{"formula": "ordered Ca5N2Se0.5S1.5", "sg": "P1", "xc": "DFT (r2SCAN)", "remark": "doubtful", "directional harmonic mean hole mass ⟨1/m_h*⟩⁻¹ [m0]": 1.770}
{"formula": "BeHg3S4", "sg": "P-43m", "xc": "DFT (r2SCAN)", "directional harmonic mean hole mass ⟨1/m_h*⟩⁻¹ [m0]": 0.883, "shear modulus (VRH average) [GPa]": 22.59, "Hill-averaged Young's modulus [GPa]": 60.89, "elastic constant C11 [GPa]": 85.24, "elastic constant C12 [GPa]": 57.54}
{"formula": "hexagonal barium fluoride", "case": "pressurized to 4 GPa", "xc": "WC", "directional harmonic mean hole mass ⟨1/m_h*⟩⁻¹ [m0]": 2.150, "median optical excitation energy [eV]": 12.56}
{"formula": "BeMg3S4", "sg": "I-42m", "xc": "vdW-DF2", "directional harmonic mean hole mass ⟨1/m_h*⟩⁻¹ [m0]": 0.671}
{"formula": "ordered Ga0.625Al0.375Se0.625S0.375", "sg": "P3m1", "xc": "DFT (LDA)", "directional harmonic mean hole mass ⟨1/m_h*⟩⁻¹ [m0]": 0.442}
{"formula": "Cs2NaYbCl6", "sg": "Fm-3m", "case": "under biaxial strain of +2.4% in the (001) plane, other dimensions fixed", "xc": "rSCAN", "remark": "doubtful", "directional harmonic mean hole mass ⟨1/m_h*⟩⁻¹ [m0]": 2.035}
{"formula": "CuAg2VS3Se", "sg": "Cm", "xc": "vdW-DF3-opt2", "directional harmonic mean hole mass ⟨1/m_h*⟩⁻¹ [m0]": 0.806}
{"formula": "ordered AlP0.625Sb0.375", "sg": "Amm2", "xc": "DFT (LDA)", "directional harmonic mean hole mass ⟨1/m_h*⟩⁻¹ [m0]": 0.339}